Computed values

[r2SCAN] La2AuSn8 (P4/mmm): volume-normalized absorption cross section of a small nanosphere in water (400–700 nm) = 13 μm²/μm³, volume-normalized absorption cross section of a small nanosphere in water (700–1350 nm) = 2.6 μm²/μm³
[r2SCAN] V12RuSi3 (Pmmm): volume-normalized absorption cross section of a small nanosphere in water (400–700 nm) = 11 μm²/μm³, volume-normalized absorption cross section of a small nanosphere in water (700–1350 nm) = 3.0 μm²/μm³
[r2SCAN] CaMg3Rh2 (P6/mmm): volume-normalized absorption cross section of a small nanosphere in water (400–700 nm) = 23 μm²/μm³, volume-normalized absorption cross section of a small nanosphere in water (700–1350 nm) = 6.7 μm²/μm³
[r2SCAN] ZnZr4 (I4/m, No. 87): volume-normalized absorption cross section of a small nanosphere in water (400–700 nm) = 14 μm²/μm³, volume-normalized absorption cross section of a small nanosphere in water (700–1350 nm) = 3.7 μm²/μm³
[r2SCAN] NiRhZnGe (I-4m2): volume-normalized absorption cross section of a small nanosphere in water (400–700 nm) = 18 μm²/μm³, volume-normalized absorption cross section of a small nanosphere in water (700–1350 nm) = 6.6 μm²/μm³
[r2SCAN] CuPt5W4 (P4/mmm, No. 123): volume-normalized absorption cross section of a small nanosphere in water (400–700 nm) = 10 μm²/μm³, volume-normalized absorption cross section of a small nanosphere in water (700–1350 nm) = 3.7 μm²/μm³
[r2SCAN] Sn3GaNi4Ca2 (P-4m2, No. 115): volume-normalized absorption cross section of a small nanosphere in water (400–700 nm) = 28 μm²/μm³, volume-normalized absorption cross section of a small nanosphere in water (700–1350 nm) = 6.1 μm²/μm³
[r2SCAN] Ca4Mg3Au (P4/mmm): volume-normalized absorption cross section of a small nanosphere in water (400–700 nm) = 36 μm²/μm³, volume-normalized absorption cross section of a small nanosphere in water (700–1350 nm) = 6.4 μm²/μm³
[r2SCAN] Ta3ZrMg4N8 (R-3m, No. 166): volume-normalized absorption cross section of a small nanosphere in water (400–700 nm) = 7.0 μm²/μm³, volume-normalized absorption cross section of a small nanosphere in water (700–1350 nm) = 25 μm²/μm³
[r2SCAN] Pt2Y3Si3 (Cmcm, No. 63): volume-normalized absorption cross section of a small nanosphere in water (400–700 nm) = 15 μm²/μm³, volume-normalized absorption cross section of a small nanosphere in water (700–1350 nm) = 5.8 μm²/μm³
[r2SCAN] CaYAuGa (P4mm): volume-normalized absorption cross section of a small nanosphere in water (400–700 nm) = 25 μm²/μm³, volume-normalized absorption cross section of a small nanosphere in water (700–1350 nm) = 4.8 μm²/μm³
[r2SCAN] RhTa3S6 (P6322): volume-normalized absorption cross section of a small nanosphere in water (400–700 nm) = 11 μm²/μm³, volume-normalized absorption cross section of a small nanosphere in water (700–1350 nm) = 7.2 μm²/μm³
[r2SCAN] CuSrP2 (Fmm2, No. 42): volume-normalized absorption cross section of a small nanosphere in water (400–700 nm) = 13 μm²/μm³, volume-normalized absorption cross section of a small nanosphere in water (700–1350 nm) = 9.2 μm²/μm³
[r2SCAN+rVV10] La3Ge3Br2 (C2/m, No. 12): volume-normalized absorption cross section of a small nanosphere in water (400–700 nm) = 11 μm²/μm³, volume-normalized absorption cross section of a small nanosphere in water (700–1350 nm) = 6.5 μm²/μm³
[r2SCAN] Al4Ga2Ag3 (P-1, No. 2): volume-normalized absorption cross section of a small nanosphere in water (400–700 nm) = 7.8 μm²/μm³, volume-normalized absorption cross section of a small nanosphere in water (700–1350 nm) = 1.6 μm²/μm³
[r2SCAN+rVV10] TlOsOBr4 (C2/m): volume-normalized absorption cross section of a small nanosphere in water (400–700 nm) = 19 μm²/μm³, volume-normalized absorption cross section of a small nanosphere in water (700–1350 nm) = 11 μm²/μm³
[r2SCAN] SnAu4Ba2Ge3 (P-4m2, No. 115): volume-normalized absorption cross section of a small nanosphere in water (400–700 nm) = 21 μm²/μm³, volume-normalized absorption cross section of a small nanosphere in water (700–1350 nm) = 6.9 μm²/μm³
[r2SCAN] Cu3P (P-3m1): volume-normalized absorption cross section of a small nanosphere in water (400–700 nm) = 14 μm²/μm³, volume-normalized absorption cross section of a small nanosphere in water (700–1350 nm) = 2.9 μm²/μm³
[r2SCAN] Y2CuSe (Cmcm): volume-normalized absorption cross section of a small nanosphere in water (400–700 nm) = 31 μm²/μm³, volume-normalized absorption cross section of a small nanosphere in water (700–1350 nm) = 7.4 μm²/μm³
[r2SCAN] Rh2PaCa2 (C2/c, No. 15): volume-normalized absorption cross section of a small nanosphere in water (400–700 nm) = 16 μm²/μm³, volume-normalized absorption cross section of a small nanosphere in water (700–1350 nm) = 5.6 μm²/μm³
[r2SCAN] Ga3Rh2Mg3 (Cmcm, No. 63): volume-normalized absorption cross section of a small nanosphere in water (400–700 nm) = 16 μm²/μm³, volume-normalized absorption cross section of a small nanosphere in water (700–1350 nm) = 4.8 μm²/μm³
[r2SCAN] Mn5Sb (Cmmm): volume-normalized absorption cross section of a small nanosphere in water (400–700 nm) = 15 μm²/μm³, volume-normalized absorption cross section of a small nanosphere in water (700–1350 nm) = 6.3 μm²/μm³
[r2SCAN] Sr5Ag5Zn2 (C2/m): volume-normalized absorption cross section of a small nanosphere in water (400–700 nm) = 36 μm²/μm³, volume-normalized absorption cross section of a small nanosphere in water (700–1350 nm) = 5.9 μm²/μm³
[r2SCAN] AgSb (C2/m, No. 12): volume-normalized absorption cross section of a small nanosphere in water (400–700 nm) = 12 μm²/μm³, volume-normalized absorption cross section of a small nanosphere in water (700–1350 nm) = 8.0 μm²/μm³